Simulation summary

(2×1)-reconstructed Si(100) surface with each dimer atom capped by a single Cl, etch step Cl(g) → Cl (on the site's own Si), with the surface's Ge-Si parted (the first reaction of Cl• near the Si-Si back bond of (*Ge)(*Si)SiCl2; once the site has reacted with 1 Cl2; Ge in place of one of the site's Si neighbours), supercell cross-section 1.18 nm²
functional: HSE06-D3(BJ)//r²SCAN+rVV10 with a ωB97M-V cluster correction
remark: not checked against measurements; includes the strain of a crowded layer; without the halogen atom's spin-orbit coupling
E_ads of the reactant (negative if bound): -0.19 eV
reaction energy ΔEr (product relative to isolated reactants): -2.74 eV